Computed values

* Al2YScN4 in P2/m, no. 10: r2SCAN mean electron effective mass 0.37 electron masses
* IrAgS2 in R-3m, no. 166: HSE06 (remark: doubtful: two programs disagree under PBEsol) mean distance to the nearest neighbour 2.373 Å, lattice constant c 21.20 Å, mean distance from the Ag site to its 2 nearest neighbours 2.381 Å
* SrIr2O6 in P-31m: PBEsol bulk modulus 97 GPa
* 3R-silver indium oxide: HSE06 lowest optical phonon at the zone centre (negative if imaginary) 81.71 cm⁻¹
* AlPtW in P4/nmm, no. 129: SCAN+rVV10 (remark: doubtful: it includes the strain energy of another functional's geometry) formation energy -0.43 eV per atom
* CaAl2La in Fm-3m: PBEsol elastic Debye temperature 326.1 K
* AlGa3P4 in P-4m2, no. 115, +0.75% (001) biaxial strain: SevenNet-0 (machine-learned potential) volume 21.0 Å³ per atom
* Zn2Au2LaBa in P-3m1, no. 164: r2SCAN lattice constant a 4.633 Å, lattice constant c 8.286 Å, density 8.636 g/cm³, mean distance to the nearest neighbour 2.909 Å
* GaSb4As5 in Cm, no. 8: HISS calculated smallest direct gap 1.756 eV, hole mass (harmonic mean over directions) 0.656 m_e
* ThNa2Cl6 in P-31m, no. 162: r2SCAN+D3(BJ)-ATM hole mass (harmonic mean over directions) 1.768 m_e, highest zone-centre vibration of the computed cell 291.1 cm⁻¹
* Nb2SrKO6 in P4/mmm, no. 123: PBEsol resistivity at 300 K 12.3 μΩ cm
* Sr2Sc2Si2PN5 in P1: vdW-DF2 (remark: doubtful: it includes the strain energy of another functional's geometry) formation energy -1.42 eV per atom
* Zn4AsPN6 in Cm, no. 8: DD-r2SCANH calculated band gap 4.05 eV
* Mg3ZnO4 in P3m1, +1.5% biaxial strain in the (0001) plane, other dimensions held: LDA calculated band gap 2.23 eV
* MgO2 in Pa-3, -1% biaxial strain in the (001) plane: PBEsol+D3(BJ) volume 9.1 Å³ per atom
* Bi4As2SeS3 in Cm, no. 8: SevenNet-l3i5 (machine-learned potential) transverse speed of sound in a polycrystal 1.182 km/s, elastic Debye temperature 129.3 K
* SnCuLa3Se7 in P6_3, no. 173, biaxially strained by +2.4% in the (0001) plane, cell otherwise fixed: HSE06 calculated smallest direct gap 2.391 eV
* NbLuMg2O6 in R3, no. 146: PBEsol (remark: without LO-TO splitting) highest zone-center phonon frequency 739 cm⁻¹
* HgCdSeTe in R3m, no. 160, +2% (0001) biaxial strain: r2SCAN lattice constant a 4.595 Å, lattice constant c 43.31 Å, density 6.537 g/cm³, mean distance to the nearest neighbour 2.749 Å, shortest distance from Cd to its first shell of neighbours 2.742 Å, longest distance from Cd to its first shell of neighbours 2.852 Å
* Sn2HfGeO8 in C2/m, no. 12, in the unit cell of HfTi2GeO8: PBE0 calculated smallest direct gap 5.515 eV
* Sb2OSSe in C2/m, no. 12: rVV10 formation energy -0.68 eV per atom
* Ga2Bi5ScO2 in I4/mmm, no. 139: HSE06 volume 23.9 Å³ per atom
* C7Si in R3m, no. 160: PBEsol volume 6.8 Å³ per atom
* chalcopyrite cadmium tin phosphide, under +4.5% shear between [110] and [001]: HISS lowest optical phonon at the zone centre (negative if imaginary) 67.34 cm⁻¹
* PtIrW2 in Cmmm, no. 65: BEEF-vdW density of states within about 0.2 eV of the Fermi level 0.610 states/eV per atom, Drude plasma energy (mean over directions) 6.042 eV, resistivity times mean free path, ρλ (mean over directions) 9.117 10⁻¹⁶ Ω m²
* NiRh2YB in P4/mmm, no. 123, ε_[100] = -2%, uniaxial: PET-MAD-S 1.6 (machine-learned potential) (remark: without LO-TO splitting) highest zone-center phonon frequency 560 cm⁻¹
* SrBaSbCl in R3m, no. 160: PET-MAD-S 1.6 (machine-learned potential) formation energy -1.88 eV per atom
* Li3Ga in Fm-3m, -3.6% biaxial strain in the (110) plane: HSE06 density of states within about 0.2 eV of the Fermi level 0.325 states/eV per atom, mean Fermi velocity 9.682 10⁵ m/s, energy relative to the unstrained cell 9.121 meV/atom, mean in-plane stress, positive in tension -2.992 GPa
* Ag2Sb2SeS5 in Cm, no. 8: PBEsol (remark: doubtful: the cell and its end members may not have kept one structure) energy of mixing from AgSbSe3 and AgSbS3 in the Cmcm structure 0.535 meV/atom
* HfZrMoNi in P4mm: PBEsol (remark: without LO-TO splitting) highest zone-center phonon frequency 217 cm⁻¹
* InNaGeF6 in P312, no. 149, in the unit cell of NaInSnF6: HSE06+BSE binding energy of the lowest direct exciton 1.124 eV, energy of the lowest bright exciton 4.042 eV, refractive index at 589 nm with excitons 1.719
* NbTaGa2O8 in Cm, no. 8: r2SCAN mean electronic relative permittivity 4.084, long-wavelength refractive index (mean over directions) 2.021